DFT results

| formula | symmetry | system | functional | remark | result |
|---|---|---|---|---|---|
| zinc-blende SiC | - | (B_Si + Al_Si) complex, charge-state-specific ground-state geometry | DFT-HSE06 | the pair may not be bound; not checked against measurements | lowest principal value of the elastic dipole tensor for q = -2, EF = E_VBM (positive = expansive) -3.6 eV; intermediate principal value of the force dipole tensor (elastic dipole, positive for dilation of the crystal) in the -2 charge state, EF at the valence band top -3.0 eV; largest principal elastic dipole component, q = -2, Fermi level referenced to and set at the VBM (positive sign for lattice dilation) -2.4 eV |
| monoclinic HfO2 | P21/c | (Cu_i + S_O) complex, charge-state-specific ground-state geometry | DFT-HSE06 | not checked against measurements | lowest principal value of the elastic dipole tensor for q = +1, EF = E_VBM (positive = expansive) 5.8 eV; intermediate principal value of the force dipole tensor (elastic dipole, positive for dilation of the crystal) in the +1 charge state, EF at the valence band top 11.1 eV; largest principal elastic dipole component, q = +1, Fermi level referenced to and set at the VBM (positive sign for lattice dilation) 29.3 eV |
| cubic Y2O3 | Ia-3 | (O_i + Hf_Y) complex, charge-state-specific ground-state geometry | DFT-r2SCAN | not checked against measurements | lowest principal value of the elastic dipole tensor for q = -1, EF = E_VBM (positive = expansive) -3.3 eV; intermediate principal value of the force dipole tensor (elastic dipole, positive for dilation of the crystal) in the -1 charge state, EF at the valence band top 0.3 eV; largest principal elastic dipole component, q = -1, Fermi level referenced to and set at the VBM (positive sign for lattice dilation) 2.6 eV |
| wurtzite GaN | P63mc | (Zn_Ga + Mn_Ga) complex, charge-state-specific ground-state geometry | DFT-HSE06 | not checked against measurements | lowest principal value of the elastic dipole tensor for q = +1, EF = E_VBM (positive = expansive) -1.6 eV; intermediate principal value of the force dipole tensor (elastic dipole, positive for dilation of the crystal) in the +1 charge state, EF at the valence band top 1.2 eV; largest principal elastic dipole component, q = +1, Fermi level referenced to and set at the VBM (positive sign for lattice dilation) 1.4 eV |
| β-Ga2O3 | - | (Sn_Ga + Fe_Ga) complex, charge-state-specific ground-state geometry | DFT-HSE06 | the supercell may bias an open shell's anisotropy; not checked against measurements | minimum principal component of the elastic dipole tensor for q = 0 (positive = expansive) 10.6 eV; median of the three elastic dipole tensor eigenvalues for the defect with charge 0 (positive when the crystal tends to expand) 11.6 eV; elastic dipole tensor, max. principal value (q = 0, > 0 for expansion) 14.7 eV |
| rutile SnO2 | P42/mnm | Br_i center, lowest-energy state along the hop path | DFT-HSE06 | a rival form or path lies close; not checked against measurements | lowest principal value of the elastic dipole tensor for q = +1, EF = E_VBM (positive = expansive) 15.3 eV; intermediate principal value of the force dipole tensor (elastic dipole, positive for dilation of the crystal) in the +1 charge state, EF at the valence band top 30.9 eV; largest principal elastic dipole component, q = +1, Fermi level referenced to and set at the VBM (positive sign for lattice dilation) 39.2 eV |
| sapphire (Al2O3) | - | (H_i + Zn_Al) complex, charge-state-specific ground-state geometry | DD-r2SCAN | not checked against measurements | minimum principal component of the elastic dipole tensor for q = 0 (positive = expansive) 7.5 eV; median of the three elastic dipole tensor eigenvalues for the defect with charge 0 (positive when the crystal tends to expand) 13.3 eV; elastic dipole tensor, max. principal value (q = 0, > 0 for expansion) 16.2 eV |